According to GFN1-xTB (tight binding), a sheet of Mo2SeS3 (+2.4% uniaxial strain along a shortest lattice vector, other dimensions held) has a CBM effective mass of 0.53 m_e. At the PET-OMat-S (machine-learned potential) level, Co3Pd in P-6m2, No. 187 shows a bulk elastic modulus of 179 GPa. According to PBE+U, CoSr2SbO6 in C2/m, No. 12 has an atomic volume of 12.8 Å^3/atom. According to PET-OMAD-S+D3(BJ) (machine-learned potential), W4SSe7 in P3m1 (-2% biaxial strain in the (0001) plane) has an E(ε) − E(0) of 12.69 meV atom⁻¹ and an average in-plane normal stress (+ tensile, − compressive) of -5.610 GPa. According to SevenNet-0+D3(BJ) (machine-learned potential), Sn5SiGe6 in P3m1, No. 156 ((11-20) biaxial strain, ε∥ = -3%, ε⊥ = 0) has an E(ε) − E(0) of 17.18 meV atom⁻¹ and an average in-plane normal stress (+ tensile, − compressive) of -3.463 GPa. At the hybrid DFT (HSE06) level, ordered Sc0.2Ga0.4Al0.4N in C2/m, No. 12 shows a calculated band-gap energy of 3.44 eV. According to optB88-vdW, WTaS4 in P-6m2, No. 187 (lattice parameters set to TaWSe4 values) has a density of states within about 0.2 eV of the Fermi energy of 0.429 states/eV per atom. According to revPBE, WHfLi2O6 in P4/m, No. 83 (remark: doubtful) has a CBM effective mass of 0.68 m_e.